alpha-cristobalite GeO2 in P41212, p-type carriers; r2SCAN + SOC; Seebeck coefficient at 600 K (doping 1e+18 per cm³): 788 μV/K; Seebeck coefficient at 600 K (doping 1e+19 per cm³): 590 μV/K; Seebeck coefficient at 600 K (doping 1e+20 per cm³): 394 μV/K; Seebeck coefficient at 600 K (doping 1e+21 per cm³): 217 μV/K
LaPS in Pnma, CB electrons; HSE06 + SOC; Seebeck coefficient at 600 K (doping 1e+18 per cm³): -440 μV/K; Seebeck coefficient at 600 K (doping 1e+19 per cm³): -248 μV/K; Seebeck coefficient at 600 K (doping 1e+20 per cm³): -87 μV/K